Ca3SnI8 [P3m1], (0001)-plane biaxial strain: +1%, cell clamped out of plane
functional: rev-vdW-DF2
remark: doubtful
hole mass (harmonic mean over directions): 2.307 m_e

Sc2InGaO6 [R3], under biaxial strain of -1.5% in the (0001) plane
functional: GGA-PBE
remark: doubtful
hole mass (harmonic mean over directions): 1.950 m_e

ordered Si2.5Ge0.5N4 [Pm], (001)-plane biaxial strain: +1.5%, cell clamped out of plane
functional: GFN1-xTB (tight binding)
hole mass (harmonic mean over directions): 1.856 m_e
energy relative to the unstrained cell: 6.746 meV/atom
mean in-plane stress, positive in tension: 6.041 GPa

ScGaAlN3 [I4mm], under biaxial strain of -2% in the (001) plane
functional: LDA
hole mass (harmonic mean over directions): 0.269 m_e
energy relative to the unstrained cell: 9.951 meV/atom
mean in-plane stress, positive in tension: -8.720 GPa

LuScSi2O7 [C2]
functional: GGA-PBE
hole mass (harmonic mean over directions): 2.874 m_e

BaSnTi2O6 [Imm2]
functional: GGA-PBE
hole mass (harmonic mean over directions): 0.874 m_e

Ca4ZnO5 [I4/mmm], [001] axis strained uniaxially by +1.6%
functional: GGA-PBE
remark: doubtful
hole mass (harmonic mean over directions): 1.090 m_e

YGaN2 [P3m1]
functional: LDA
remark: doubtful
hole mass (harmonic mean over directions): 5.834 m_e

Cs3TaNb2O9 [P4mm]
functional: LDA
hole mass (harmonic mean over directions): 1.548 m_e

NaInW2O8 [P2], on the lattice of CuInW2O8
functional: PBE+U
remark: doubtful
hole mass (harmonic mean over directions): 2.627 m_e

Sr2TiSnO6 [P4/mmm]
functional: GGA-PBE
remark: doubtful
hole mass (harmonic mean over directions): 1.143 m_e

HgTiO3 [R-3c], [1-100] axis strained uniaxially by +2%
functional: GGA-PBE
remark: doubtful
hole mass (harmonic mean over directions): 4.086 m_e

YAlO3 [R-3c]
functional: r²SCAN
hole mass (harmonic mean over directions): 0.970 m_e

Mg2Hg2STe3 [Pmm2]
functional: r²SCAN
hole mass (harmonic mean over directions): 0.254 m_e

Cd3SSeTe [P3m1]
functional: SCAN
remark: doubtful: the gap is so narrow that the bands may be inverted
hole mass (harmonic mean over directions): 0.192 m_e

RbInS2 [I-42d]
functional: GGA-PBEsol
hole mass (harmonic mean over directions): 0.760 m_e

Ga5AlN6 [R3], [0001] axis strained uniaxially by +1%
functional: r²SCAN+D3(BJ)
hole mass (harmonic mean over directions): 0.551 m_e

beta-Si3N4, (11-20)-plane biaxial strain: +3%, cell clamped out of plane
functional: GGA-PBEsol
hole mass (harmonic mean over directions): 1.008 m_e
mean in-plane stress, positive in tension: 15.60 GPa

HfTi3O8 [Cmmm], +1% uniaxial strain along [100]
functional: GFN1-xTB (tight binding)
hole mass (harmonic mean over directions): 0.818 m_e
energy relative to the unstrained cell: 0.713 meV/atom
uniaxial stress, positive in tension: 2.378 GPa

hexagonal diamond Si, under biaxial strain of -1% in the (10-10) plane
functional: SCC-DFTB (tight binding)
hole mass (harmonic mean over directions): 0.221 m_e
energy relative to the unstrained cell: 2.744 meV/atom
mean in-plane stress, positive in tension: -2.182 GPa
experiment: unstrained Si (phase not stated): hole mass 0.56 m_e (4.2 K)

Ge3Si7 [R3m]
functional: RPBE
hole mass (harmonic mean over directions): 0.173 m_e

YLuO3 [P-3m1]
functional: GGA-PBE
hole mass (harmonic mean over directions): 1.197 m_e

Li2CaSiO4 [I-42m], at 10 GPa
functional: GGA-PBE
hole mass (harmonic mean over directions): 1.774 m_e

HfZrTi2O8 [Imm2]
functional: GGA-PBEsol
hole mass (harmonic mean over directions): 2.311 m_e